r²SCAN run on intermetallic Cs3Au3Tl [#12] finished: shortest Au–Au distance = 2.81 Å, minimum Au–Tl interatomic distance = 2.92 Å, minimum Cs–Au interatomic distance = 3.57 Å
r²SCAN run on PaO2HSe [#11] finished: minimum O–H interatomic distance = 0.97 Å, minimum Pa–O interatomic distance = 2.22 Å, minimum H–Se interatomic distance = 2.60 Å